First-principles data

Task: estimate the RPBE on rescaled r²SCAN geometries result for an isolated [100] wire in vacuum, 1.3 nm in diameter, of hafnium disilicide [Cmcm] (30 atoms/cell, cell formula Hf10Si20) (remark: not checked against measurements; partly reconstructed from the ideal cut).
Answer: excess energy over the bulk crystal (0 K) 0.482 eV/atom and excess energy per nominal surface area (0 K) 1.52 J/m²

Task: estimate the r2SCAN meta-GGA result for a free-standing 0.74 nm diameter [111] nanowire of Mo3Al [Pm-3n] (24 atoms per repeat, as Al6Mo18) (remark: not checked against measurements; magnetic here, unlike the bulk, perhaps spuriously).
Answer: excess energy over the bulk crystal (0 K) 1.563 eV/atom and excess energy per nominal surface area (0 K) 3.04 J/m²

Task: estimate the RPBE on rescaled r²SCAN geometries result for an isolated [2-1-10] wire in vacuum, 1.07 nm in diameter, of tantalum disilicide [P6222] (30 atoms/cell, cell formula Ta10Si20) (remark: not checked against measurements; partly reconstructed from the ideal cut).
Answer: excess energy over the bulk crystal (0 K) 0.727 eV/atom and excess energy per nominal surface area (0 K) 2.13 J/m²

Task: estimate the RPBE on rescaled r²SCAN geometries result for a free-standing (110) slab, 2.2 nm thick, of Os2Al3 [I4/mmm] (10-layer slab) (remark: not checked against measurements).
Answer: excess energy over the bulk crystal (0 K) 0.157 eV/atom and excess energy per nominal surface area (0 K) 1.98 J/m²

Q: What does RPBE on rescaled r²SCAN geometries give for a free-standing (100) slab, 4.88 nm thick, of PtAl [P213] (40 layers of atoms, each face ending in aluminum and platinum, cut 0.92 Å above the Al/Pt layer beneath) (remark: not checked against measurements)?
A: The excess energy over the bulk crystal (0 K) is 0.046 eV/atom and the excess energy per nominal surface area (0 K) is 1.21 J/m².

Task: estimate the PBEsol on rescaled r²SCAN geometries result for a free-standing (101) slab, 0.45 nm thick, of Al3Hf [I4/mmm] (D0₂₂ structure, 5 atomic layers, Al-terminated on both faces with the cut 0.90 Å above the next Al layer) (remark: not checked against measurements).
Answer: excess energy over the bulk crystal (0 K, surplus atoms referred to Al metal) 0.801 eV/atom and excess energy per nominal surface area (0 K, surplus atoms referred to Al metal) 1.70 J/m²

Task: estimate the RPBE on rescaled r²SCAN geometries result for a free-standing 2.45 nm thick (0001) film of Ta2N [P-3m1] (15 atomic layers, both faces Ta-terminated and cut 1.26 Å above the next N layer) (remark: not checked against measurements).
Answer: excess energy over the bulk crystal (0 K) 0.193 eV/atom and excess energy per nominal surface area (0 K) 2.78 J/m²

Q: What does RPBE on rescaled r²SCAN geometries give for an isolated [110] wire in vacuum, 0.8 nm in diameter, of diplatinum silicide [I4/mmm] (18 atoms/cell, cell formula Pt12Si6) (remark: not checked against measurements)?
A: The excess energy over the bulk crystal (0 K) is 0.678 eV/atom and the excess energy per nominal surface area (0 K) is 1.37 J/m².

Q: What does PBEsol on rescaled r²SCAN geometries give for a free-standing 2.93 nm thick (100) film of TiSi [Pnma] (36 atomic layers, both faces Ti-terminated and cut 0.86 Å above the next Si layer) (remark: not checked against measurements)?
A: The excess energy over the bulk crystal (0 K) is 0.163 eV/atom and the excess energy per nominal surface area (0 K) is 2.62 J/m².